{"formula": "ZrCoGa", "sg": "P-62m", "case": "(10-10) surface, 19.8 Å film", "xc": "r2SCAN", "mean nearest-neighbour (NN) spacing [angstrom]": 2.516, "distance between the top and bottom atomic planes of the slab [angstrom]": 18.19, "closest atom–atom distance [angstrom]": 2.385}
{"formula": "NiAl2", "case": "thin film exposing the (100) face, film thickness ca. 8 Å, Miller indices {100} in the underlying tetragonal lattice, Si substitution at the outermost Al positions", "xc": "PBEsol", "remark": "doubtful", "density of states within about 0.2 eV of the Fermi energy [states/eV per atom]": 0.347}
{"formula": "HfNi2Te3", "sg": "C2/m, no. 12", "case": "(110) slab, 11.2-Å-thick slab", "xc": "HSE12", "calculated energy band gap [eV]": 0.0}
{"formula": "Ga3AlAs2Sb2", "sg": "Cm, no. 8", "case": "(010) slab, 6.3-Å-thick slab", "xc": "HSE06", "calculated minimum direct band gap [eV]": 0.909}
{"formula": "KCO2H", "sg": "Cmcm, no. 63", "case": "(100) slab, 11.7-Å-thick slab", "xc": "r2SCAN+D3(BJ)", "calculated minimum direct band gap [eV]": 4.742}
{"formula": "Pb4SnSe5", "sg": "Immm, no. 71", "case": "(100) slab, 8.6-Å-thick slab", "xc": "PBEsol", "ionisation energy [eV]": 4.5}
{"formula": "PdZn3", "sg": "I4/mmm, no. 139", "case": "(100) slab, 9.2-Å-thick slab", "xc": "PBEsol", "specific surface energy [J/m²]": 1.5}
{"formula": "HfNb2Mo8", "sg": "C2/m", "case": "(110) surface, 9.3 Å film", "xc": "PBEsol", "specific surface energy [J/m²]": 3.3}
{"formula": "Y2GeCl2", "sg": "R-3m", "case": "neutral H interstitial, 35-atom cell", "xc": "r2SCAN+D3(BJ)", "maximum change in position of a host atom [angstrom]": 0.120}
{"formula": "KZnP", "sg": "P63/mmc", "case": "(11-20) surface, 10.1 Å film", "xc": "LDA", "E_vac − E_CBM [eV]": 2.9}
{"formula": "Pb3SnSe4", "sg": "Cmmm, no. 65", "case": "gold-for-lead substitution (site 1 of 2), 1/12 substitution", "xc": "optB88-vdW", "calculated energy separation between the highest filled and lowest empty states [eV]": 0.000}
{"formula": "Ti5Pt5Ge3Si2", "sg": "R3m", "xc": "MACE-MPA-0+D3(BJ) (machine-learned potential)", "formation energy from the elements [eV atom⁻¹]": -0.9}
{"formula": "Ga2S2Te", "sg": "I41md, no. 109", "case": "silver-for-gallium substitution, 1/12 substitution", "xc": "HSE06", "remark": "doubtful", "calculated widest DOS gap near the Fermi level E_F [eV]": 1.332}
{"formula": "Pb3SnSeTe3", "sg": "R3m, no. 160", "case": "arsenic-for-tellurium substitution (site 1 of 3), 1/12 substitution", "xc": "r2SCAN", "lattice parameter along the a axis [angstrom]": 4.481, "length of lattice vector c [angstrom]": 44.61, "mean dopant-site bond length (CN = 6) [angstrom]": 3.041, "lattice volume change on a per-atom basis [%]": -1.560}
{"formula": "Sc2TiZn6", "sg": "P6/mmm", "xc": "optB88-vdW", "total magnetic moment per atom [Bohr magnetons per atom]": 0.1}
{"formula": "Nb6Mo5Mn", "sg": "Immm, no. 71", "case": "(001) slab, 20.2-Å-thick slab", "xc": "vdW-DF3-opt1", "electron work function [eV]": 4.7}
{"formula": "BaGaAl", "sg": "P-6m2", "case": "(11-20) surface, 4.4 Å film", "xc": "r2SCAN", "specific surface energy [J/m²]": 0.8}
{"formula": "Pb3SeTe2", "sg": "P-1, no. 2", "case": "neutral lead-site vacancy (next to 3 Se and 3 Te), simulation box of 24 atoms", "xc": "PBEsol", "average outward relaxation of the first-neighbor shell around the defect [angstrom]": 0.001, "maximum change in position of a host atom [angstrom]": 0.205}
{"formula": "Zr3Cr2N5", "sg": "C2/m", "case": "neutral Zr vacancy (site 1 of 2), 30-atom cell", "xc": "HSE06", "density of states within about 0.4 eV of the Fermi energy [states/eV per atom]": 0.151, "near-E_F spin polarization [%]": -36.04, "total spin magnetic moment of the cell [Bohr magnetons]": 13.03, "highest spin moment of any atom [Bohr magnetons]": 2.546}
{"formula": "CaIrAl3Ga3", "sg": "P4mm, no. 99", "xc": "SCAN+rVV10", "remark": "doubtful: it includes the strain energy of another functional's geometry", "alloy formation enthalpy from the P4/mmm parent compounds CaIrGa6 and CaIrAl6 [meV/atom]": -20.68}
{"formula": "BaPt2Ga2", "sg": "I4/mmm, no. 139", "case": "neutral interstitial barium, 25-atom host supercell, chemical potentials taken from the elemental phases", "xc": "MACE-MPA-0 (machine-learned potential)", "remark": "doubtful: the cell, or its vacuum, may be too small for this result", "energy of formation [eV]": 2.6}
{"formula": "Zr6MoAg", "sg": "C2/m, no. 12", "xc": "r2SCAN", "volume per atom [Å³ per atom]": 21}
{"formula": "Ca2AgBiSe4", "sg": "P2/m, no. 10", "case": "neutral calcium-site vacancy (site 2 of 2), simulation box of 32 atoms", "xc": "PBEsol", "remark": "doubtful: the moment doesn't fit the electron count, so bands are partly filled on this k-mesh", "total spin magnetic moment of the cell [Bohr magnetons]": 0.606, "highest spin moment of any atom [Bohr magnetons]": 0.063}
{"formula": "InGa3Al2P6", "sg": "C2", "xc": "HSE06", "closest atom–atom distance [angstrom]": 2.364}
{"formula": "ZrFeNi3Pd", "sg": "R3m, no. 160", "xc": "PBEsol", "total magnetic moment per atom [Bohr magnetons per atom]": 0.6}
{"formula": "MnFe2CoNi8", "sg": "P4/mmm, no. 123", "case": "neutral iron-site vacancy, 48-atom host supercell, chemical potentials taken from the elemental phases", "xc": "GAM", "remark": "doubtful: it includes the strain energy of another functional's geometry", "energy of formation [eV]": 2.6}
{"formula": "Ta11Ru", "sg": "Immm, no. 71", "case": "(001) slab, 20.6-Å-thick slab", "xc": "HISS", "calculated energy band gap [eV]": 0.0}
{"formula": "Cs2Li4AsSb", "sg": "Pmm2, no. 25", "case": "platinum-for-lithium substitution (next to 1 As, 3 Li and 2 Sb), 1/16 substitution", "xc": "optB88-vdW", "remark": "doubtful: it includes the strain energy of another functional's geometry", "ΔE_sub [eV]": 1.1}
{"formula": "V7Sn", "sg": "I4/mmm, no. 139", "case": "(100) slab, 8.5-Å-thick slab", "xc": "HSE06", "density of states within about 0.2 eV of the Fermi energy [states/eV per atom]": 0.815}
{"formula": "Ta6Nb2CN3", "sg": "P2/m, no. 10", "case": "tungsten-for-niobium substitution, 1/4 substitution", "xc": "PET-OMAD-S (machine-learned potential)", "ΔE_sub [eV]": 1.1}
{"formula": "triclinic CuWO4", "case": "(110) slab, 3.4-Å-thick slab", "xc": "r2SCAN", "remark": "not the ground state", "total magnetic moment per atom [Bohr magnetons per atom]": 0.2}
{"formula": "TaRh2Al", "sg": "P4/mmm, no. 123", "case": "(110) slab, 4.1-Å-thick slab", "xc": "HSE06", "calculated energy band gap [eV]": 0.0}